At the rev-vdW-DF2 level, Al(N(CH3)2)2(Me-amd)* → Al(N(CH3)2)2* + Me-amd* on the Al/Ir-terminated IrAl(110) surface (Me-amd: N,N'-dimethylacetamidinate) shows an Al-N bond length in the transition state (breaking bond) of 2.61 Å, an abs(ν_imag) at the TS, rigid slab of 77 cm^-1, a net adsorbate charge at the transition state from Bader analysis of 0.14 e and a ZPE correction to the forward barrier of -0.03 eV.
According to rev-vdW-DF2, the surface reaction Al(N(CH3)2)2(Me-amd)(ads) → Al(N(CH3)2)(Me-amd)(ads) + N(CH3)2(ads) on Al/Rh-terminated RhAl(110) (Me-amd: N,N'-dimethylacetamidinate) (remark: the barrier may be far too high, as the path may not begin at the reactant's lowest pose) has an Al-N bond length in the transition state (breaking bond) of 2.62 Å, an abs(ν_imag) at the TS, rigid slab of 165 cm^-1, a net adsorbate charge at the transition state from Bader analysis of -0.19 e and a ZPE correction to the forward barrier of -0.06 eV.
According to rev-vdW-DF2, the reaction Al(CH3CH(CH2)CH3)(Me-amd)* → Al(CH3CH(CH2)CH3)* + Me-amd* on Al-terminated RuAl(100) (Me-amd: N,N'-dimethylacetamidinate) has an Al-N bond length in the transition state (breaking bond) of 2.96 Å, an abs(ν_imag) at the TS, rigid slab of 51 cm^-1, a net adsorbate charge at the transition state from Bader analysis of -1.31 e and a ZPE correction to the forward barrier of 0.01 eV.
At the rev-vdW-DF2 level, dissociation of adsorbed Al(Me-amd)(C2H5)2 into adsorbed Al(C2H5)2 and adsorbed Me-amd on the Al/Ni-terminated (110) surface of NiAl (Me-amd: N,N'-dimethylacetamidinate) shows an Al-N bond length in the transition state (breaking bond) of 3.06 Å, an abs(ν_imag) at the TS, rigid slab of 34 cm^-1, a net adsorbate charge at the transition state from Bader analysis of -0.20 e and a ZPE correction to the forward barrier of -0.04 eV.
At the rev-vdW-DF2 level, dissociation of adsorbed Al(Me-amd)(C2H5)2 into adsorbed Al(C2H5)2 and adsorbed Me-amd on the Al/Co-terminated (110) surface of CoAl (Me-amd: N,N'-dimethylacetamidinate) shows an Al-N bond length in the transition state (breaking bond) of 2.88 Å, an abs(ν_imag) at the TS, rigid slab of 40 cm^-1, a net adsorbate charge at the transition state from Bader analysis of -0.18 e and a ZPE correction to the forward barrier of 0.00 eV.
According to rev-vdW-DF2, the elementary step Al(N(CH3)2)Br2* → N(CH3)2* + AlBr2* on Al3Ti(110) with Al termination has an Al-N bond length in the transition state (breaking bond) of 3.13 Å, an abs(ν_imag) at the TS, rigid slab of 115 cm^-1, a net adsorbate charge at the transition state from Bader analysis of -1.45 e and a ZPE correction to the forward barrier of -0.05 eV.
At the rev-vdW-DF2 level, the elementary step Al(N(CH3)2)Br* → N(CH3)2* + AlBr* on Al3Ta(110) (Al termination) shows an Al-N bond length in the transition state (breaking bond) of 2.95 Å, an abs(ν_imag) at the TS, rigid slab of 187 cm^-1, a net adsorbate charge at the transition state from Bader analysis of -0.81 e and a ZPE correction to the forward barrier of -0.04 eV.
At the rev-vdW-DF2 level, the reaction Al(CH3CH(CH2)CH3)2(iPr-amd)* → Al(CH3CH(CH2)CH3)2* + iPr-amd* on Al-terminated θ-CuAl2(001) (iPr-amd: N,N'-diisopropylacetamidinate) shows an Al-N bond length in the transition state (breaking bond) of 2.56 Å, an abs(ν_imag) at the TS, rigid slab of 48 cm^-1 and a ZPE correction to the forward barrier of 0.02 eV.
According to rev-vdW-DF2, amidinate ligand loss from Al(CH3CH(CH2)CH3)(Me-amd)* to give Al(CH3CH(CH2)CH3)* and Me-amd* on Al/Sc-terminated Al3Sc(111) (Me-amd: N,N'-dimethylacetamidinate) (remark: DFT didn't follow the whole path) has an Al-N bond length in the transition state (breaking bond) of 1.98 Å, an abs(ν_imag) at the TS, rigid slab of 110 cm^-1, a net adsorbate charge at the transition state from Bader analysis of -0.63 e and a ZPE correction to the forward barrier of 0.01 eV.
At the rev-vdW-DF2 level, the dissociation of adsorbed AlH3(N(CH3)3) into adsorbed AlH3 and adsorbed N(CH3)3 on W(110) (remark: the barrier may be too low, as DFT didn't follow the whole path; it probably has a faster way to split) shows an Al-N bond length in the transition state (breaking bond) of 3.14 Å, an abs(ν_imag) at the TS, rigid slab of 47 cm^-1, a net adsorbate charge at the transition state from Bader analysis of -0.05 e and a ZPE correction to the forward barrier of -0.11 eV.
At the rev-vdW-DF2 level, the reaction Al(Me-amd)* → Al* + Me-amd* on Rh(111) (Me-amd: N,N'-dimethylacetamidinate) shows an Al-N bond length in the transition state (breaking bond) of 2.55 Å, an abs(ν_imag) at the TS, rigid slab of 131 cm^-1, a net adsorbate charge at the transition state from Bader analysis of 0.84 e and a ZPE correction to the forward barrier of 0.00 eV.